Task: estimate the r2SCAN result for Ca2GaSnN3 (P21/m).
Answer: formation energy -0.73 eV per atom

Q: What does r2SCAN give for SrMo2O6 (R-3)?
A: The calculated least direct gap is 1.14 eV.

Task: estimate the r2SCAN result for VCoB (Pnma).
Answer: density 7.16 g/cm³, energy above competing phases 103 meV/atom, cohesive energy 5.70 eV/atom and states at Fermi level 0.76 per eV per atom

Task: estimate the r2SCAN+rVV10 result for Ge3MoN4 (Pmc21).
Answer: formation energy -0.30 eV per atom

Task: estimate the r2SCAN+rVV10 result for Cr2GeTe3 (P21/m) (remark: the magnetic order is undecided).
Answer: largest atomic moment 3.60 μB, magnetisation 0.18 T, size of the spin polarisation at Fermi level 38 % and lead of parallel spins over the best other order -4 meV per magnetic atom

Q: What does r2SCAN+rVV10 give for Rh2SbTe6 (P-31c) (no spin)?
A: The density is 7.68 g/cm³, the cohesive energy is 3.62 eV/atom and the states at Fermi level is 0.327 per eV per atom.

Q: What does r2SCAN give for Ru2BeO (P3m1)?
A: The formation energy is -1.33 eV per atom.

Task: estimate the r2SCAN+U result for LuCu7O12 (Im-3).
Answer: net magnetic moment 0.00 μB per atom

Task: estimate the r2SCAN+U result for Y2FeMoO6 (P21/c).
Answer: largest atomic moment 3.95 μB, magnetisation 0.20 T and lead of parallel spins over the best other order -129 meV per magnetic atom

Task: estimate the r2SCAN result for Ba3Cd2Sc2As2O5 (I4/mmm).
Answer: density 6.05 g/cm³, energy above competing phases -14 meV/atom and cohesive energy 5.10 eV/atom

Task: estimate the r2SCAN result for Zr5NiPb3 (P63/mcm).
Answer: volume 21.8 Å³ per atom

Q: What does HSE06 give for Zn2NiO3 (P-3m1)?
A: The calculated band gap is 2.96 eV.

Task: estimate the r2SCAN+rVV10 result for Rh2WO7 (P21).
Answer: density 7.67 g/cm³, energy above competing phases 30 meV/atom, cohesive energy 5.50 eV/atom and states at Fermi level 0.25 per eV per atom

Q: What does r2SCAN give for La2AlCr2N5 (P-1) (remark: the magnetic order is undecided)?
A: The net magnetic moment is 0.18 μB per atom.

Task: estimate the r2SCAN+rVV10 result for MoCoPd3P5 (Pbca).
Answer: volume 14.5 Å³ per atom

Q: What does r2SCAN+rVV10 give for AsSe2 (P21)?
A: The volume is 26.0 Å³ per atom.